Computed values

(Mg, Hf) co-doped layered hexagonal AlN with 8.33% Mg and 8.33% Hf on the cation sites, layers held flat, stress-free, one quasi-random Al40Mg4Hf4N48 cell by HSE06 on r2SCAN+rVV10 geometries (remark: not checked against measurements) => VBM position with the wurtzite VBM as zero, anion-aligned 0.89 eV, E_CBM − E_CBM(wurtzite), aligned at the anions 0.37 eV
layered hexagonal (held flat) GaN with Si on 12.5% of the cation sites and compensating vacancies on 4.17% of the cation sites, stress-free, one quasi-random Ga40Si6N48 cell by HSE06 on r2SCAN+rVV10 geometries (remark: not checked against measurements) => VBM position with the wurtzite VBM as zero, anion-aligned -0.35 eV, E_CBM − E_CBM(wurtzite), aligned at the anions -0.05 eV
zinc blende AlN with Mg on 33.3% of the cation sites and Ta on 16.7% of the cation sites, stress-free, one quasi-random Al24Mg16Ta8N48 cell by HSE06 on r2SCAN+rVV10 geometries (remark: not checked against measurements) => VBM position with the wurtzite VBM as zero, anion-aligned 0.35 eV, E_CBM − E_CBM(wurtzite), aligned at the anions -0.73 eV
AlN:Ga (83.3 cat%), layered hexagonal structure with the layers fixed flat, stress-free, one quasi-random Ga40Al8N48 cell by HSE06 on r2SCAN+rVV10 geometries (remark: not checked against measurements) => VBM position with the wurtzite VBM as zero, anion-aligned 0.63 eV, E_CBM − E_CBM(wurtzite), aligned at the anions 0.02 eV
rock-salt GaN co-doped with 25 at.% Zn and 25 at.% Si (cation basis), stress-free, one quasi-random Ga24Zn12Si12N48 cell by HSE06 on r2SCAN+rVV10 geometries (remark: not checked against measurements) => VBM position with the wurtzite VBM as zero, anion-aligned -0.18 eV, E_CBM − E_CBM(wurtzite), aligned at the anions -0.56 eV
ZB Al0.75Sc0.25N containing 4.17% lutetium (cation basis), stress-free, one quasi-random Al34Sc12Lu2N48 cell by HSE06 on r2SCAN+rVV10 geometries (remark: not checked against measurements) => VBM position with the wurtzite VBM as zero, anion-aligned -0.06 eV, E_CBM − E_CBM(wurtzite), aligned at the anions -0.81 eV
(Mg, Zr) co-doped layered hexagonal GaN with 16.7% Mg and 16.7% Zr on the cation sites, layers held flat, stress-free, one quasi-random Ga32Mg8Zr8N48 cell by HSE06 on r2SCAN+rVV10 geometries (remark: not checked against measurements) => VBM position with the wurtzite VBM as zero, anion-aligned 0.45 eV, E_CBM − E_CBM(wurtzite), aligned at the anions -0.09 eV
rock salt Al0.83Sc0.17N with compensating vacancies on 4.17% of the cation sites and compensating vacancies on 4.17% of the N sites, stress-free, one quasi-random Al38Sc8N46 cell by HSE06 on r2SCAN+rVV10 geometries (remark: not checked against measurements) => VBM position with the wurtzite VBM as zero, anion-aligned -0.43 eV, E_CBM − E_CBM(wurtzite), aligned at the anions 0.28 eV